Calculated properties

1. (100)-oriented tetragonal Sr<sub>2</sub>Cu surface (I4/mmm), thickness t = 9.5 Å: DFT (LDA) electronic density of states near the Fermi level (within about 0.2 eV) 0.939 states/eV per atom
2. BeZnTe2 (P-4m2), neutral Zn vacancy, 32-atom cell: DFT (PBEsol) (remark: doubtful: the moment doesn't fit the electron count, so bands are partly filled on this k-mesh) calculated largest spacing between adjacent energy levels near the Fermi level 1.542 eV, calculated ε(lowest unoccupied) − ε(highest occupied) 0.000 eV
3. orthorhombic Cu<sub>3</sub>SbTe<sub>4</sub> (Pmn2<sub>1</sub>): DFT (r2SCAN) unit-cell parameter a 8.560 Å, b lattice parameter 7.358 Å, unit-cell edge length c 7.074 Å
4. Zr4CoAg (P4/mcc), Nb substituting for Zr, 1 in 16: SOGGA11 substitution energy E<sub>sub</sub> 0.3 eV
5. cubic NiCuTe (F-43m): hybrid DFT (HSE06) electronic density of states near the Fermi level (within about 0.4 eV) 0.395 states/eV per atom
6. orthorhombic Ga<sub>2</sub>GeO<sub>5</sub> (Pnnm), Sn<sub>Ga</sub> (6-fold site), sublattice concentration 1/8: MACE-MPA-0 (machine-learned potential) substitution energy E<sub>sub</sub> 0.9 eV
7. PdTe2 (P-3m1), Se substituting for Te, 1 in 36: DFT (r2SCAN) electronic density of states near the Fermi level (within about 0.4 eV) 0.468 states/eV per atom
8. tetragonal CaRu<sub>2</sub>C<sub>2</sub> (I4/mmm), Ca<sub>Ru</sub><sup>0</sup>, 25-atom supercell: DFT (r2SCAN) mean outward NN displacement Δr around the defect 0.120 Å, largest host-atom relaxation distance 1.077 Å
9. Ba3SrNb2O9 (P-3m1), Cr substituting for Nb, 1 in 4: DFT (PBEsol) total magnetization of the cell 0.998 μ_B, largest atomic spin magnetic moment 0.969 μ_B
10. (010)-oriented orthorhombic ZnInNO surface (Pmc2<sub>1</sub>), thickness t = 17.4 Å: DFT (r2SCAN) calculated energy band gap 0.3 eV
11. AcScTeO6 (P312): DFT (r2SCAN) heat of formation -2.7 eV per atom
12. InBiO2 (R-3m), (11-20) surface, 8.4 Å film: hybrid DFT (HSE06) (remark: doubtful: it includes the strain energy of another functional's geometry) surface formation energy 0.9 J/m2
13. triclinic Ag<sub>7</sub>Cu (P-1), V<sub>Ag</sub><sup>0</sup> (site 4 of 4), supercell size: 24 atoms, chemical potential limit: Cu-rich: DFT (r2SCAN) defect formation energy 0.9 eV
14. trigonal Ir<sub>5</sub>Co<sub>9</sub> (P3m1), Mn<sub>Co</sub> (site 2 of 9), 3.7% Mn substitution: DFT (PBEsol) (remark: doubtful) electronic density of states near the Fermi level (within about 0.4 eV) 1.173 states/eV per atom, spin polarization near the Fermi level -11.82 %, total magnetization of the cell 35.58 μ_B, largest atomic spin magnetic moment 2.253 μ_B
15. trigonal In<sub>3</sub>As<sub>2</sub>Sb (P-3m1), Cu<sub>i</sub><sup>0</sup>, 24-atom supercell: DFT (r2SCAN) electronic density of states near the Fermi level (within about 0.4 eV) 0.408 states/eV per atom
16. hexagonal Fe<sub>6</sub>Ge<sub>2</sub>P (P-62m): DFT (PBEsol) speed of sound (shear waves, polycrystal) 3.164 km/s, θ<sub>D</sub>^el 466.6 K
17. (111)-oriented L12 AgCu<sub>3</sub> surface, thickness t = 8.6 Å: r2SCAN+rVV10 electron work function 4.8 eV
18. Nb<sub>2</sub>Mo<sub>3</sub>S<sub>7</sub>Se<sub>3</sub>, 2D sheet: HISS (remark: doubtful) valence band maximum below the vacuum level 6.6 eV
19. orthorhombic Rb<sub>2</sub>CdPb (Cmcm), V<sub>Rb</sub><sup>0</sup>, vs. pure elements, 32 atoms/cell: r2SCAN+rVV10 (remark: doubtful: it includes the strain energy of another functional's geometry) defect formation energy 1.3 eV
20. trigonal NaLiZnO<sub>2</sub> (P3m1), Al<sub>Zn</sub>, sublattice concentration 1/9: DFT (PBEsol) calculated largest spacing between adjacent energy levels near the Fermi level 1.633 eV, calculated ε(lowest unoccupied) − ε(highest occupied) 0.000 eV
21. tetragonal YZrGe (I4/mmm): DFT (PBEsol) (remark: without LO-TO splitting) highest phonon wavenumber at q = 0 (without LO–TO splitting) 211 cm-1
22. V2GaC (R3m): SevenNet-l3i5 (machine-learned potential) cell volume per atom 12 A^3/atom
23. MgScNi, thin (001)-oriented layer, film thickness ~8 Å, plane indexed on the ordered lattice, Zn replacing the outermost Mg atoms: hybrid DFT (HSE06) calculated energy band gap 0.0 eV
24. orthorhombic VMo<sub>3</sub> (Immm): HSE12s electronic density of states near the Fermi level (within about 0.2 eV) 0.395 states/eV per atom, mean magnitude of the group velocity on the Fermi surface 7.902 10⁵ m/s